crystal  space group  method  result
GaAgGeSe4  I-4, #82  r2SCAN, of the electrons alone, at long wavelengths  index of refraction (n) 2.665; double refraction 0.030
NbLi2SbO6  C2, #5  r2SCAN, of the electrons alone, at long wavelengths  index of refraction (n) 1.948; double refraction 0.399
LiRh2Sn  P63/mmc  r²SCAN  mean atomic volume 16 Å³/atom
BaNa2K2Sb2  R-3m, #166  r²SCAN  mass density 3.34 g/cc; energy above the convex hull of competing phases 24 meV per atom; E_coh 2.34 eV per atom